An O atom (bonded to 3 In and 1 Ga; 3.30 Å from the defect) at interstitial H (charge +1; as a hydroxyl; nearest metals In at 2.5 Å, In at 2.7 Å, Ga at 2.7 Å, Ga at 2.9 Å and In at 3.1 Å) in amorphous InGaZnO4 was studied in LAK on r²SCAN geometries (remark: such values missed their lab check; a learned potential made the glass), where its ¹⁷O NMR quadrupolar coupling parameter C_Q equals 2.61 MHz.